Simulation summary

When the S_O defect in α-AgGaO2 (substituted fraction x = 1/14) is calculated with r2SCAN, the a-axis lattice constant is 3.026 Å, the cell length c is 18.96 Å, the mean distance between the dopant and its 4 nearest neighbours is 2.285 Å and the atomic volume change ΔΩ/Ω0 is 4.165 %.